Relaxed structures from a DFT study of N on Si's site at the Si core of the basal 30° Shockley partial in SiC (P63mc)

They can include metastable forms and reference structures, such as a clean host or a free molecule. Learned potentials proposed many of the starting structures, and made any amorphous part.

The defect in the dipole's cell (C448NSi447, charge -1), relaxed in r2SCAN:
896
Lattice="19.1785 -20.1684 -0.681 18.2296 20.1684 0.7312 0 0 12.3107" pbc="T T T"
C 20.71 -0.306 0.02
Si 11.869 0.263 0.049
Si 17.146 0.311 0.038
Si 20.825 -2.193 0.14
C 15.396 -0.331 0.092
C 17.272 -17.957 0.181
Si 20.835 -17.332 0.187
C 20.888 -15.44 0.243
C 20.901 -5.347 0.243
Si 19.11 -4.726 0.232
C 19.056 -2.831 0.164
C 24.478 -2.735 0.192
Si 15.493 -2.221 0.197
Si 26.293 -2.051 0.204
C 15.553 -15.436 0.281
Si 19.113 -14.809 0.254
C 19.142 -12.912 0.288
C 24.502 -12.923 0.311
Si 15.583 -12.293 0.325
Si 20.926 -12.286 0.289
C 15.592 -10.406 0.326
C 20.934 -10.394 0.301
Si 17.369 -9.773 0.302
Si 22.716 -9.755 0.321
C 17.363 -7.879 0.286
C 22.709 -7.853 0.316
Si 15.583 -7.264 0.301
Si 20.922 -7.238 0.284
C 15.563 -5.378 0.274
Si 13.783 -4.76 0.314
Si 24.499 -4.656 0.277
C 13.743 -2.865 0.279
Si 10.251 -2.321 0.339
C 13.805 -12.909 0.368
C 10.257 -10.4 0.433
C 26.288 -10.399 0.381
Si 12.036 -9.783 0.38
Si 28.071 -9.762 0.446
C 12.033 -7.899 0.36
Si 10.254 -7.292 0.421
Si 26.288 -7.198 0.387
C 10.25 -5.418 0.424
C 26.288 -5.289 0.353
C 28.067 -7.852 0.469
Si 8.48 -4.789 0.497
Si 29.892 -4.688 0.531
C 8.488 -2.909 0.535
N 27.191 0.791 0.483
C 31.672 -5.35 0.584
C 29.935 -2.811 0.592
Si 4.999 -2.222 0.647
Si 8.668 0.247 0.591
C 3.222 -2.845 0.66
Si 31.734 -2.173 0.666
C 5.075 -0.328 0.745
C 31.868 -0.284 0.821
Si 3.326 0.313 0.771
Si 30.075 0.328 0.781
Si 35.419 0.319 0.824
C 3.426 2.204 0.867
Si 7.05 2.789 0.935
Si 33.737 2.84 0.948
C 8.848 2.115 0.988
C 30.193 2.243 1.006
C 7.09 4.686 0.993
Si 5.303 5.341 0.96
Si 7.111 7.865 1.037
Si 10.697 5.298 1.121
Si 32.015 5.366 1.068
C 10.689 7.213 1.122
Si 28.48 2.963 1.182
C 28.476 4.815 1.178
C 26.705 7.293 1.245
Si 12.471 7.856 1.204
Si 28.486 7.891 1.181
C 12.464 9.755 1.213
Si 24.926 10.394 1.233
C 24.929 12.277 1.227
Si 12.471 12.929 1.24
C 12.496 4.684 1.26
C 23.162 4.769 1.341
Si 16.074 5.351 1.332
Si 26.702 5.416 1.26
C 16.05 7.247 1.285
C 21.376 7.272 1.317
Si 17.825 7.878 1.308
Si 23.15 7.897 1.294
C 17.817 9.767 1.293
C 23.148 9.777 1.271
Si 14.248 10.393 1.259
Si 19.595 10.401 1.295
C 14.253 12.292 1.276
C 19.604 12.294 1.3
Si 17.827 12.918 1.305
Si 23.159 12.907 1.272
C 17.853 14.806 1.333
C 23.175 14.79 1.3
Si 16.079 15.442 1.329
Si 21.411 15.431 1.334
C 14.339 2.189 1.427
C 19.7 2.219 1.441
C 24.929 2.286 1.366
Si 12.524 2.786 1.356
Si 17.914 2.838 1.436
Si 23.184 2.885 1.403
C 17.861 4.728 1.365
Si 21.392 5.382 1.355
C 16.133 17.335 1.387
Si 17.92 17.965 1.407
Si 19.807 0.323 1.546
Si 25.01 0.4 1.471
C 18.006 19.86 1.486
C 18.058 -0.321 1.582
C 23.307 -0.288 1.559
Si 14.453 0.297 1.605
C 19.933 -17.958 1.712
Si 18.166 -17.329 1.728
C 16.395 -2.847 1.736
C 21.736 -2.816 1.699
Si 18.153 -2.21 1.691
Si 23.51 -2.163 1.697
C 12.663 -0.354 1.697
C 18.216 -15.438 1.787
Si 16.445 -14.808 1.819
Si 21.792 -14.812 1.792
C 21.819 -12.913 1.825
Si 18.251 -12.29 1.832
Si 23.606 -12.289 1.847
C 18.261 -10.401 1.839
Si 20.039 -9.764 1.837
C 14.695 -7.884 1.849
C 20.032 -7.868 1.824
Si 18.249 -7.252 1.817
C 18.227 -5.364 1.782
C 23.59 -5.315 1.813
Si 16.443 -4.741 1.795
Si 21.789 -4.709 1.776
C 27.211 -2.714 1.818
Si 12.829 -2.237 1.81
C 16.471 -12.914 1.854
Si 12.922 -12.284 1.918
C 12.927 -10.404 1.91
C 23.611 -10.391 1.866
Si 14.702 -9.776 1.869
Si 25.395 -9.752 1.91
C 25.39 -7.841 1.915
Si 12.914 -7.272 1.886
Si 23.603 -7.215 1.856
C 12.895 -5.384 1.87
Si 11.114 -4.763 1.946
Si 27.194 -4.642 1.897
Si 9.365 -9.783 1.981
C 9.363 -7.905 1.966
Si 7.59 -7.281 2.026
Si 28.965 -7.217 2.026
C 7.599 -5.404 2.047
C 28.973 -5.318 2.04
C 11.068 -2.836 1.952
Si 5.839 -4.752 2.105
Si 32.578 -4.713 2.143
Si 7.666 -2.261 2.117
Si 29.039 -2.139 2.106
C 5.878 -2.857 2.161
C 32.631 -2.82 2.205
Si 2.348 -2.208 2.209
C 7.829 -0.369 2.195
Si 27.555 0.593 2.237
Si 34.426 -2.197 2.25
C 2.422 -0.313 2.287
Si 0.668 0.319 2.306
Si 6.027 0.287 2.274
C 29.182 -0.261 2.356
C 34.519 -0.303 2.351
Si 32.747 0.328 2.368
C 6.126 2.175 2.441
Si 4.344 2.821 2.424
C 32.843 2.22 2.482
Si 31.085 2.85 2.545
C 4.395 4.715 2.483
Si 9.781 2.728 2.619
C 9.79 4.646 2.624
C 31.122 4.745 2.614
Si 8 5.312 2.556
C 8.007 7.224 2.581
Si 9.792 7.853 2.65
C 27.604 2.363 2.73
Si 29.366 5.405 2.708
C 29.374 7.285 2.713
C 9.787 9.757 2.675
Si 11.569 10.397 2.741
Si 25.835 2.927 2.848
C 25.818 4.799 2.819
Si 13.394 5.33 2.801
C 13.374 7.231 2.76
C 24.039 7.286 2.831
Si 15.152 7.868 2.811
Si 25.816 7.9 2.789
C 15.143 9.76 2.805
C 20.484 9.773 2.834
C 25.815 9.774 2.766
Si 16.924 10.397 2.829
Si 22.261 10.403 2.815
C 11.569 12.302 2.765
C 16.931 12.293 2.84
C 22.268 12.291 2.814
Si 15.151 12.92 2.825
Si 20.495 12.916 2.839
C 11.607 2.135 2.898
C 15.188 4.714 2.871
C 20.517 4.741 2.906
Si 18.739 5.364 2.898
Si 24.046 5.401 2.861
C 18.717 7.258 2.855
Si 20.489 7.888 2.853
C 15.177 14.81 2.852
C 20.518 14.802 2.867
Si 18.749 15.437 2.881
C 18.797 17.331 2.936
C 26.037 -0.227 2.981
C 17.035 2.206 2.985
C 22.331 2.238 2.96
Si 15.238 2.824 2.956
Si 20.562 2.852 2.972
C 15.404 -0.336 3.137
C 20.686 -0.309 3.111
Si 17.15 0.31 3.097
Si 22.427 0.342 3.074
C 19.051 -2.833 3.244
Si 20.817 -2.196 3.22
C 17.27 -17.955 3.256
Si 20.837 -17.331 3.262
C 20.889 -15.44 3.32
Si 19.113 -14.808 3.331
C 15.564 -5.378 3.349
C 20.899 -5.349 3.322
Si 19.107 -4.727 3.31
C 13.744 -2.87 3.336
C 24.449 -2.777 3.268
Si 15.493 -2.224 3.263
Si 26.237 -2.1 3.276
Si 11.793 0.253 3.298
C 15.552 -15.435 3.357
C 13.805 -12.909 3.446
C 19.142 -12.911 3.366
C 24.499 -12.92 3.388
Si 15.583 -12.292 3.401
Si 20.926 -12.286 3.366
C 15.592 -10.406 3.401
C 20.933 -10.394 3.378
Si 17.369 -9.773 3.379
Si 22.715 -9.756 3.398
C 12.034 -7.898 3.437
C 17.363 -7.879 3.362
C 22.708 -7.854 3.391
Si 15.583 -7.264 3.378
Si 20.921 -7.239 3.361
C 26.283 -5.293 3.429
Si 13.784 -4.762 3.387
Si 24.483 -4.677 3.355
C 10.257 -10.397 3.513
C 26.288 -10.4 3.458
Si 12.037 -9.782 3.456
Si 28.071 -9.763 3.524
C 28.067 -7.854 3.547
Si 10.254 -7.294 3.49
Si 26.287 -7.203 3.463
C 10.249 -5.421 3.495
Si 8.477 -4.795 3.586
Si 29.889 -4.686 3.607
C 8.476 -2.92 3.646
Si 10.23 -2.32 3.599
C 31.67 -5.345 3.661
C 3.223 -2.844 3.731
C 29.928 -2.786 3.666
Si 5.001 -2.222 3.716
Si 31.74 -2.181 3.747
C 5.086 -0.327 3.788
Si 3.331 0.313 3.827
Si 8.595 0.261 3.841
C 31.828 -0.288 3.893
Si 35.42 0.321 3.896
Si 30.055 0.357 3.937
C 3.43 2.203 3.941
Si 7.036 2.804 4.02
Si 33.735 2.843 4.023
Si 5.299 5.346 4.038
C 8.812 2.138 4.084
C 30.196 2.241 4.094
C 7.082 4.697 4.072
Si 32.014 5.367 4.146
Si 7.111 7.865 4.115
C 10.22 -0.509 4.161
Si 28.465 2.914 4.245
Si 10.699 5.299 4.196
C 10.69 7.213 4.198
C 12.502 4.688 4.331
C 28.478 4.794 4.261
Si 26.708 5.412 4.337
C 26.707 7.293 4.322
Si 12.472 7.855 4.282
Si 28.486 7.896 4.262
C 12.464 9.755 4.29
C 23.149 9.777 4.35
Si 14.247 10.394 4.337
Si 24.927 10.396 4.312
C 24.93 12.279 4.304
Si 12.47 12.93 4.317
Si 23.159 12.907 4.348
C 24.989 2.267 4.414
Si 12.537 2.796 4.428
C 17.859 4.726 4.445
C 23.175 4.758 4.415
Si 16.073 5.349 4.41
Si 21.4 5.375 4.431
C 16.049 7.246 4.363
C 21.38 7.268 4.394
Si 17.825 7.878 4.386
Si 23.152 7.897 4.371
C 17.817 9.767 4.371
Si 19.595 10.401 4.373
C 14.252 12.293 4.354
C 19.604 12.293 4.378
Si 17.827 12.917 4.383
C 17.854 14.806 4.411
C 23.176 14.791 4.373
Si 16.08 15.441 4.405
Si 21.411 15.431 4.409
Si 25.116 0.376 4.506
C 14.356 2.19 4.5
C 19.694 2.217 4.525
Si 17.91 2.836 4.517
Si 23.217 2.869 4.467
C 16.135 17.335 4.461
Si 17.922 17.965 4.484
C 23.36 -0.281 4.604
Si 19.792 0.321 4.631
C 18.006 19.86 4.562
C 18.038 -0.321 4.667
Si 14.538 0.296 4.668
C 19.936 -17.958 4.787
Si 18.167 -17.329 4.803
C 16.384 -2.844 4.815
C 21.735 -2.816 4.776
Si 18.145 -2.209 4.77
Si 23.509 -2.167 4.769
C 12.848 -0.369 4.755
C 18.216 -15.438 4.864
Si 16.443 -14.807 4.897
Si 21.789 -14.809 4.87
C 16.47 -12.912 4.932
C 21.818 -12.911 4.903
Si 18.251 -12.29 4.91
Si 23.606 -12.289 4.926
C 18.26 -10.401 4.917
C 23.61 -10.392 4.944
Si 14.706 -9.783 4.947
Si 20.039 -9.765 4.915
C 14.706 -7.898 4.927
C 20.031 -7.869 4.902
Si 18.247 -7.252 4.896
Si 23.6 -7.223 4.935
C 12.929 -5.423 4.948
C 18.224 -5.363 4.861
C 23.585 -5.329 4.893
Si 16.438 -4.74 4.874
Si 21.788 -4.711 4.854
C 27.194 -2.725 4.892
Si 12.875 -2.264 4.885
Si 12.922 -12.285 4.997
C 12.928 -10.404 4.988
Si 25.395 -9.754 4.988
C 9.366 -7.899 5.046
C 25.389 -7.843 4.993
Si 12.93 -7.292 4.965
Si 11.155 -4.842 5.021
Si 27.189 -4.649 4.975
C 11.168 -3.012 5.022
Si 9.367 -9.782 5.062
Si 7.589 -7.283 5.106
Si 28.965 -7.218 5.102
C 7.591 -5.409 5.127
C 28.974 -5.316 5.115
Si 5.83 -4.758 5.183
Si 32.581 -4.718 5.221
C 5.845 -2.871 5.241
Si 7.603 -2.253 5.199
Si 29.022 -2.14 5.202
C 32.637 -2.825 5.278
Si 2.356 -2.208 5.286
Si 34.432 -2.199 5.324
C 7.616 -0.359 5.295
C 2.443 -0.312 5.361
C 34.523 -0.304 5.415
Si 0.679 0.318 5.379
Si 5.93 0.303 5.365
Si 32.76 0.329 5.434
C 29.153 -0.257 5.477
C 6.102 2.189 5.521
Si 4.334 2.833 5.504
C 32.846 2.22 5.556
Si 31.09 2.854 5.63
C 4.388 4.723 5.561
Si 8.002 5.313 5.633
Si 9.799 2.741 5.687
C 9.796 4.653 5.701
C 31.123 4.745 5.692
C 8.007 7.224 5.659
Si 9.792 7.852 5.727
C 27.587 2.368 5.803
Si 29.367 5.404 5.781
C 13.372 7.229 5.838
C 29.375 7.285 5.791
C 9.787 9.756 5.752
C 25.816 9.775 5.844
Si 11.569 10.397 5.818
C 11.569 12.302 5.842
C 10.245 -0.518 5.901
Si 25.836 2.924 5.922
C 25.818 4.796 5.895
Si 13.391 5.327 5.882
Si 24.049 5.399 5.937
C 18.719 7.256 5.932
C 24.04 7.284 5.909
Si 15.152 7.867 5.889
Si 20.492 7.885 5.93
Si 25.817 7.899 5.866
C 15.143 9.76 5.882
C 20.485 9.771 5.911
Si 16.924 10.396 5.907
Si 22.262 10.402 5.893
C 16.932 12.292 5.917
C 22.269 12.291 5.891
Si 15.152 12.918 5.902
Si 20.496 12.916 5.917
C 15.179 14.808 5.929
C 20.52 14.803 5.944
C 11.637 2.153 5.958
C 22.357 2.232 6.029
Si 15.234 2.823 6.037
Si 20.577 2.848 6.045
C 15.187 4.713 5.953
C 20.525 4.737 5.982
Si 18.744 5.361 5.975
Si 18.751 15.438 5.958
C 18.802 17.332 6.012
C 25.944 -0.284 6.055
Si 22.463 0.338 6.134
C 17.032 2.206 6.068
C 15.396 -0.332 6.25
C 20.71 -0.309 6.18
Si 11.869 0.263 6.205
Si 17.147 0.311 6.198
Si 27.591 0.544 6.151
C 17.273 -17.955 6.33
Si 20.835 -17.332 6.342
C 19.054 -2.832 6.32
C 24.432 -2.796 6.345
Si 20.821 -2.197 6.297
C 15.551 -15.435 6.435
C 20.888 -15.44 6.398
Si 19.112 -14.809 6.409
C 19.141 -12.912 6.443
Si 20.925 -12.287 6.444
C 17.363 -7.88 6.442
Si 20.921 -7.24 6.44
C 15.564 -5.378 6.431
C 20.899 -5.35 6.4
Si 19.108 -4.727 6.388
Si 24.476 -4.69 6.433
C 13.743 -2.866 6.435
Si 15.494 -2.221 6.354
Si 26.213 -2.135 6.355
C 13.803 -12.912 6.525
C 24.501 -12.923 6.466
Si 15.582 -12.294 6.481
C 15.591 -10.408 6.482
C 20.933 -10.395 6.457
C 26.288 -10.4 6.536
Si 12.036 -9.786 6.537
Si 17.368 -9.774 6.458
Si 22.715 -9.757 6.477
C 12.033 -7.901 6.516
C 22.708 -7.856 6.471
Si 15.583 -7.265 6.457
Si 26.287 -7.205 6.542
C 26.282 -5.296 6.508
Si 13.783 -4.76 6.47
Si 10.251 -2.321 6.494
C 10.258 -10.406 6.593
Si 28.071 -9.764 6.601
C 28.067 -7.854 6.623
Si 10.254 -7.293 6.577
C 10.25 -5.419 6.58
C 31.675 -5.35 6.738
Si 8.48 -4.789 6.653
Si 29.896 -4.695 6.683
C 8.488 -2.909 6.691
C 29.944 -2.803 6.731
Si 8.668 0.247 6.747
C 3.222 -2.845 6.815
Si 4.999 -2.222 6.803
Si 31.758 -2.191 6.823
C 5.076 -0.328 6.9
Si 3.326 0.313 6.926
C 31.892 -0.299 6.958
Si 30.151 0.335 7.032
Si 35.428 0.321 6.966
C 3.426 2.204 7.022
C 8.847 2.115 7.143
Si 7.05 2.789 7.09
Si 33.738 2.843 7.101
C 7.09 4.687 7.148
Si 5.302 5.341 7.116
C 30.205 2.235 7.173
Si 32.01 5.364 7.228
Si 7.111 7.865 7.193
Si 28.48 2.947 7.328
C 28.485 4.807 7.341
Si 10.697 5.298 7.277
C 10.689 7.213 7.277
Si 28.487 7.882 7.346
C 12.496 4.684 7.415
Si 26.709 5.409 7.415
C 16.051 7.246 7.44
C 26.706 7.288 7.399
Si 12.471 7.855 7.36
Si 23.154 7.894 7.45
C 12.464 9.754 7.367
C 17.817 9.766 7.448
C 23.149 9.774 7.428
Si 14.248 10.392 7.414
Si 24.927 10.393 7.391
C 14.254 12.291 7.432
C 24.929 12.276 7.383
Si 12.472 12.927 7.395
Si 23.159 12.906 7.428
C 24.999 2.251 7.495
Si 12.523 2.786 7.512
Si 23.227 2.864 7.547
C 17.863 4.726 7.521
C 23.18 4.753 7.493
Si 16.076 5.35 7.487
Si 21.404 5.372 7.509
C 21.382 7.265 7.472
Si 17.826 7.877 7.463
Si 19.596 10.4 7.45
C 19.604 12.293 7.455
Si 17.827 12.917 7.46
C 17.855 14.805 7.488
C 23.175 14.79 7.456
Si 16.081 15.44 7.483
Si 21.411 15.431 7.489
C 16.137 17.334 7.536
Si 25.088 0.35 7.616
C 14.339 2.189 7.583
C 19.705 2.217 7.598
Si 17.918 2.837 7.592
Si 17.924 17.965 7.559
C 18.011 19.86 7.632
C 18.066 -0.321 7.742
C 23.352 -0.294 7.701
Si 19.819 0.322 7.708
Si 18.156 -2.209 7.849
Si 14.453 0.297 7.761
C 19.933 -17.958 7.866
Si 18.166 -17.33 7.882
C 18.216 -15.439 7.942
Si 21.792 -14.813 7.947
C 18.228 -5.363 7.94
Si 21.787 -4.713 7.933
C 16.397 -2.847 7.893
C 21.734 -2.818 7.857
Si 23.509 -2.178 7.854
C 12.663 -0.354 7.853
Si 16.444 -14.809 7.975
C 16.471 -12.915 8.009
C 21.819 -12.913 7.98
Si 18.251 -12.29 7.988
Si 23.606 -12.289 8.003
C 18.26 -10.401 7.995
C 23.61 -10.392 8.022
Si 14.699 -9.781 8.025
Si 20.039 -9.765 7.993
C 14.693 -7.887 8.005
C 20.033 -7.868 7.981
Si 12.913 -7.273 8.042
Si 18.25 -7.252 7.974
Si 23.601 -7.223 8.015
C 12.895 -5.385 8.026
C 23.585 -5.33 7.976
Si 16.444 -4.741 7.952
C 27.211 -2.718 7.967
Si 12.83 -2.237 7.966
Si 12.916 -12.297 8.078
C 12.923 -10.412 8.067
Si 9.365 -9.786 8.138
Si 25.395 -9.754 8.066
C 9.363 -7.907 8.122
C 25.39 -7.843 8.072
Si 11.115 -4.763 8.102
Si 27.195 -4.648 8.054
C 11.068 -2.836 8.108
Si 7.59 -7.282 8.181
Si 28.966 -7.22 8.18
C 7.599 -5.405 8.202
C 28.977 -5.322 8.191
Si 5.839 -4.752 8.26
Si 32.583 -4.72 8.301
C 5.878 -2.858 8.316
Si 7.666 -2.261 8.272
Si 29.071 -2.165 8.282
C 32.643 -2.828 8.358
Si 2.348 -2.208 8.365
Si 34.436 -2.199 8.402
C 7.828 -0.369 8.35
C 2.422 -0.313 8.441
Si 6.026 0.287 8.43
C 34.551 -0.306 8.488
Si 0.667 0.319 8.46
Si 32.795 0.327 8.517
Si 27.663 0.514 8.522
C 29.311 -0.31 8.566
C 6.126 2.175 8.596
C 32.856 2.219 8.631
Si 4.343 2.821 8.579
C 4.395 4.715 8.638
Si 31.094 2.843 8.721
Si 8 5.312 8.712
C 8.007 7.224 8.737
Si 9.78 2.728 8.774
C 9.79 4.646 8.78
C 31.123 4.736 8.775
Si 9.792 7.853 8.805
C 9.787 9.757 8.83
C 27.62 2.328 8.895
Si 29.355 5.358 8.89
C 13.374 7.231 8.915
C 29.368 7.256 8.883
Si 25.819 7.89 8.946
C 25.816 9.768 8.923
Si 11.569 10.396 8.896
C 11.571 12.3 8.92
Si 25.861 2.908 9.005
C 15.189 4.713 9.026
C 25.828 4.782 8.97
Si 13.394 5.33 8.956
Si 24.056 5.391 9.016
C 18.719 7.256 9.01
C 24.042 7.278 8.987
Si 15.153 7.867 8.966
Si 20.492 7.885 9.007
C 15.143 9.759 8.96
C 20.485 9.771 8.988
Si 16.925 10.396 8.984
Si 22.262 10.401 8.97
C 16.933 12.291 8.995
C 22.268 12.29 8.969
Si 15.153 12.918 8.98
Si 20.495 12.915 8.994
C 15.182 14.807 9.007
C 20.518 14.802 9.022
Si 18.749 15.437 9.037
C 11.606 2.135 9.053
C 17.035 2.206 9.139
C 22.358 2.232 9.105
Si 15.238 2.824 9.111
Si 20.579 2.847 9.122
C 20.525 4.736 9.06
Si 18.744 5.361 9.052
C 18.797 17.331 9.091
C 26.07 -0.247 9.169
Si 22.479 0.338 9.232
C 15.405 -0.335 9.292
C 20.721 -0.307 9.27
Si 17.152 0.31 9.253
C 17.274 -17.958 9.412
Si 20.835 -17.333 9.418
C 19.058 -2.83 9.402
C 24.455 -2.781 9.42
Si 15.494 -2.224 9.418
Si 20.827 -2.195 9.379
Si 26.254 -2.115 9.448
C 15.555 -15.437 9.513
C 20.889 -15.441 9.476
Si 19.112 -14.809 9.487
C 19.142 -12.912 9.521
C 24.499 -12.921 9.544
Si 20.926 -12.287 9.521
C 20.933 -10.394 9.534
Si 17.369 -9.774 9.535
C 17.363 -7.88 9.518
Si 15.583 -7.265 9.534
Si 20.922 -7.238 9.519
C 15.564 -5.379 9.505
C 20.901 -5.347 9.481
Si 13.784 -4.762 9.542
Si 19.11 -4.726 9.468
Si 24.487 -4.679 9.51
C 13.744 -2.87 9.491
Si 11.793 0.253 9.453
C 13.807 -12.912 9.602
Si 15.584 -12.294 9.557
C 15.592 -10.408 9.557
C 26.288 -10.4 9.614
Si 12.035 -9.786 9.612
Si 22.716 -9.756 9.556
C 12.033 -7.901 9.593
C 22.709 -7.854 9.552
Si 10.253 -7.294 9.645
Si 26.289 -7.201 9.62
C 26.287 -5.293 9.586
C 10.255 -10.403 9.668
Si 28.071 -9.763 9.679
C 28.068 -7.853 9.702
C 10.249 -5.422 9.65
Si 8.477 -4.795 9.741
C 31.678 -5.355 9.817
Si 29.899 -4.698 9.764
C 8.475 -2.92 9.801
C 29.951 -2.826 9.813
Si 10.23 -2.32 9.754
C 3.222 -2.844 9.887
Si 5 -2.222 9.872
Si 31.755 -2.18 9.904
C 5.084 -0.327 9.944
C 31.935 -0.298 10.021
Si 3.329 0.312 9.983
Si 8.595 0.261 9.996
Si 30.16 0.303 10.133
Si 35.425 0.319 10.054
C 3.429 2.203 10.097
C 8.812 2.138 10.24
Si 7.036 2.804 10.175
Si 33.739 2.839 10.181
C 7.082 4.696 10.228
Si 5.299 5.346 10.194
C 10.219 -0.509 10.316
C 30.231 2.208 10.255
Si 32.016 5.363 10.304
Si 7.111 7.865 10.27
Si 10.699 5.299 10.351
C 10.689 7.213 10.353
Si 12.472 7.855 10.437
Si 28.484 7.888 10.42
C 12.465 9.754 10.446
Si 28.458 2.74 10.48
C 12.502 4.688 10.486
C 28.459 4.695 10.463
Si 26.711 5.379 10.501
C 16.05 7.246 10.518
C 21.381 7.267 10.55
C 26.71 7.271 10.479
Si 17.825 7.877 10.54
Si 23.153 7.894 10.526
C 17.817 9.766 10.526
C 23.149 9.775 10.504
Si 14.248 10.392 10.492
Si 19.595 10.4 10.527
Si 24.927 10.394 10.466
C 14.255 12.29 10.509
C 19.604 12.293 10.533
C 24.93 12.277 10.459
Si 12.474 12.926 10.474
Si 17.827 12.917 10.539
Si 23.159 12.907 10.503
C 23.176 14.791 10.528
C 24.999 2.284 10.57
Si 12.537 2.796 10.583
Si 23.223 2.869 10.621
C 17.861 4.726 10.598
C 23.177 4.757 10.57
Si 16.074 5.349 10.565
Si 21.401 5.375 10.586
C 17.854 14.806 10.566
Si 16.08 15.441 10.562
Si 21.41 15.431 10.564
C 16.135 17.335 10.619
Si 17.922 17.965 10.64
Si 25.194 0.411 10.708
C 14.356 2.19 10.654
C 19.699 2.217 10.673
Si 17.913 2.836 10.669
C 18.009 19.859 10.719
C 18.044 -0.319 10.818
C 23.423 -0.274 10.786
Si 14.538 0.296 10.823
Si 19.802 0.322 10.782
C 19.936 -17.959 10.944
C 21.75 -2.807 10.935
Si 18.148 -2.208 10.926
Si 23.534 -2.157 10.929
C 12.848 -0.369 10.909
Si 18.167 -17.332 10.962
C 18.217 -15.44 11.02
Si 21.789 -14.809 11.026
C 18.224 -5.362 11.017
Si 16.439 -4.739 11.029
Si 21.795 -4.704 11.011
C 16.386 -2.843 10.97
C 27.213 -2.714 11.045
Si 12.875 -2.264 11.039
Si 16.445 -14.809 11.053
C 16.471 -12.914 11.087
C 21.818 -12.911 11.058
Si 18.251 -12.29 11.066
Si 23.606 -12.289 11.081
C 12.926 -10.407 11.143
C 18.26 -10.401 11.072
C 23.611 -10.391 11.101
Si 14.705 -9.784 11.102
Si 20.039 -9.765 11.071
Si 25.395 -9.752 11.143
C 14.705 -7.898 11.082
C 20.031 -7.868 11.058
C 25.391 -7.84 11.149
Si 12.93 -7.293 11.119
Si 18.247 -7.252 11.051
Si 23.605 -7.215 11.094
C 12.928 -5.423 11.103
C 23.593 -5.315 11.055
Si 27.197 -4.632 11.133
Si 12.921 -12.289 11.151
Si 9.366 -9.78 11.214
C 9.365 -7.898 11.2
Si 11.155 -4.842 11.176
C 11.168 -3.012 11.177
Si 7.589 -7.283 11.26
Si 28.966 -7.216 11.259
C 7.591 -5.409 11.282
C 28.976 -5.32 11.272
Si 5.829 -4.758 11.338
Si 29.071 -2.088 11.341
Si 32.58 -4.717 11.38
C 5.845 -2.871 11.396
C 32.635 -2.826 11.442
Si 7.603 -2.253 11.354
Si 2.355 -2.208 11.443
C 7.616 -0.359 11.45
Si 34.429 -2.198 11.484
C 2.441 -0.313 11.519
Si 0.676 0.317 11.539
Si 5.93 0.303 11.521
C 29.351 -0.332 11.561
C 34.535 -0.306 11.582
Si 32.77 0.321 11.601
C 6.102 2.189 11.677
C 32.855 2.217 11.716
Si 4.333 2.833 11.66
C 4.388 4.723 11.716
Si 9.799 2.741 11.842
Si 31.097 2.848 11.784
C 31.128 4.744 11.847
Si 8.002 5.313 11.789
C 8.008 7.224 11.815
C 9.796 4.653 11.856
Si 29.366 5.387 11.934
C 29.374 7.274 11.943
Si 9.792 7.852 11.883
C 9.787 9.757 11.908
Si 13.392 5.327 12.037
C 13.372 7.229 11.994
Si 15.152 7.867 12.044
Si 25.817 7.894 12.019
C 15.143 9.759 12.038
C 25.816 9.772 11.997
Si 11.569 10.397 11.974
Si 22.262 10.402 12.047
C 11.57 12.301 11.998
C 22.269 12.292 12.046
C 10.245 -0.518 12.056
C 11.637 2.153 12.113
C 27.474 2.156 12.146
Si 25.792 2.923 12.121
C 15.187 4.713 12.107
C 20.521 4.74 12.136
C 25.81 4.792 12.06
Si 18.742 5.363 12.129
Si 24.042 5.4 12.096
C 18.718 7.257 12.087
C 24.038 7.284 12.065
Si 20.49 7.888 12.085
C 20.484 9.773 12.066
Si 16.924 10.396 12.062
C 16.932 12.292 12.073
Si 15.152 12.919 12.058
Si 20.496 12.916 12.072
C 15.179 14.808 12.086
C 20.519 14.803 12.1
Si 18.75 15.438 12.115
C 17.032 2.207 12.22
C 22.349 2.238 12.18
Si 15.234 2.823 12.191
Si 20.572 2.85 12.197
C 18.8 17.332 12.17
C 26.068 -0.113 12.326
Si 22.464 0.343 12.291
